Simulation summary

With RPBE on r2SCAN geometries, we obtain for Ir diffusion by exchange with a vacancy in cubic AlSc (Pm-3m) (substitutional on the Al site, paired with an Al vacancy, chemical potentials limited by the elemental phases or spontaneous vacancy formation, competing compounds neglected) (remark: the same calculation in r2SCAN missed its lab check; the whole cell distorts, so it may depend on the cell's size; an upper bound; diffusion in real samples may be far faster) a diffusion activation energy at the equilibrium vacancy concentration under Sc-rich conditions of 2.62 eV and a diffusion activation energy at the equilibrium vacancy concentration under Al-rich conditions of 3.49 eV.
Calculations on Ru diffusion by exchange with a vacancy in trigonal Al3Ni2 (P-3m1) (substitutional on the Ni site, paired with a Ni vacancy, chemical potentials limited by the elemental phases or spontaneous vacancy formation, competing compounds neglected) with optB86b-vdW on r2SCAN geometries (remark: the same calculation in r2SCAN missed its lab check; the whole cell distorts, so it may depend on the cell's size; diffusion in real samples may be far faster) yield a diffusion activation energy at the equilibrium vacancy concentration under Ni-rich conditions of 4.42 eV and a diffusion activation energy at the equilibrium vacancy concentration under Al-rich conditions of 2.88 eV.
Calculations on Si migration by the vacancy mechanism in NbAl3 (I4/mmm) (on Al's site, paired with a vacancy of Al, rich limits set by the pure elements or spontaneous vacancies, ignoring other compounds) with r2SCAN meta-GGA (remark: this method missed its lab check; diffusion in real samples may be far faster) yield a diffusion activation energy at the equilibrium vacancy concentration under Nb-rich conditions of 2.71 eV and a diffusion activation energy at the equilibrium vacancy concentration under Al-rich conditions of 3.35 eV.
Calculations on W diffusion by exchange with a vacancy in tetragonal Al3Ru2 (I4/mmm) (substitutional on the Al site, paired with an Al vacancy, chemical potentials limited by the elemental phases or spontaneous vacancy formation, competing compounds neglected) with PBEsol on r2SCAN geometries (remark: the same calculation in r2SCAN missed its lab check; diffusion in real samples may be far faster) yield a diffusion activation energy at the equilibrium vacancy concentration under Ru-rich conditions of 3.36 eV and a diffusion activation energy at the equilibrium vacancy concentration under Al-rich conditions of 4.48 eV.
Calculations on Ni diffusion by exchange with a vacancy in hexagonal osmium (P6_3/mmc) (substituting for Os, as a complex with a vacant Os site) with RPBE on r2SCAN geometries (remark: the same calculation in r2SCAN missed its lab check on differences between solutes) yield an E_a for diffusion, equilibrium c_v of 5.52 eV and a diffusion activation energy at constant vacancy concentration of 2.44 eV.
With RPBE on r2SCAN geometries, we obtain for Ge diffusion by exchange with a vacancy in cubic rhodium aluminide (Pm-3m) (substitutional on the Rh site, paired with a Rh vacancy, chemical potentials limited by the elemental phases or spontaneous vacancy formation, competing compounds neglected) (remark: the same calculation in r2SCAN missed its lab check; an upper bound; diffusion in real samples may be far faster) a diffusion activation energy at the equilibrium vacancy concentration under Rh-rich conditions of 4.52 eV and a diffusion activation energy at the equilibrium vacancy concentration under Al-rich conditions of 2.93 eV.